DFT results

MnCoSn4 in I422
functional: r2SCAN
D_calc: 8.36 g/cc
energy relative to competing phases: 127 meV/atom
cohesive energy (E_coh): 3.41 eV atom⁻¹
DOS(E_F): 0.27 per eV per atom

triclinic Pb₁₅RhTe₂₄ in P1
functional: r2SCAN+rVV10
D_calc: 7.82 g/cc
energy relative to competing phases: 112 meV/atom
cohesive energy (E_coh): 3.10 eV atom⁻¹
DOS(E_F): 0.27 per eV per atom